Ni2AuZn, film, in (100) orientation,, thickness ≈ 8 Å, indices referred to the ordered cell, Pt substituted for the outermost Au; HSE06 hybrid DFT (remark: doubtful: the cells may be in different spin or electronic states, so their differences needn't come from the stated change); work function 4.6 eV
ThCr2Si2-type SmCo2Si2, (101)-oriented surface, d_slab = 3.6 Å; SOGGA; work function 4.7 eV
Hf6GaSb2 (space group P-62m), (10-10) surface, 13.0 Å film; r2SCAN+D3(BJ)-ATM; work function 3.9 eV
Hf2TaMoSi2 (space group Pmc2_1), (010)-oriented surface, d_slab = 16.5 Å; r2SCAN+D3(BJ)-ATM+SOC; work function 4.1 eV
Y2FeGa6 (space group Fm-3m), (111)-oriented surface, d_slab = 4.9 Å; r2SCAN meta-GGA; work function 4.0 eV
Mg3Au4Zn (space group P4/mmm), (110) surface, 9.2 Å film; vdW-DF2; work function 4.5 eV
LaPd2Au (space group Pmma), (001)-oriented surface, d_slab = 13.7 Å; vdW-DF; work function 3.4 eV
Sc8FeCu2 (space group C2/m), (110) surface, 8.9 Å film; HSE06 hybrid DFT; work function 3.2 eV
RhPt2 (space group I41/amd), (101) surface, 7.6 Å film; HSE06 hybrid DFT; work function 5.5 eV
Ti3GaN (space group P4/mbm), (100)-oriented surface, d_slab = 14.1 Å; DFT (PBEsol); work function 2.8 eV
ZrMoGe (space group Pnma), (100)-oriented surface, d_slab = 10.5 Å; DFT-LDA; work function 3.4 eV
Rh4Pt5Zn (space group P4/mmm), (101)-oriented surface, d_slab = 10.8 Å; HISS; work function 4.8 eV
Ti5NbRu6 (space group Immm), (001)-oriented surface, d_slab = 19.5 Å; r2SCAN meta-GGA; work function 4.5 eV
MnP-type FeAs (space group Pnma), (001)-oriented surface, d_slab = 5.9 Å; BEEF-vdW (remark: not the ground state); work function 5.1 eV
NbW2S3Te3 (space group Cm), sheet, 1 layer; rVV10 (remark: doubtful); work function 5.0 eV
NbNi2Si2 (space group I4/mmm), (100)-oriented surface, d_slab = 3.6 Å; HSE06 hybrid DFT; work function 4.4 eV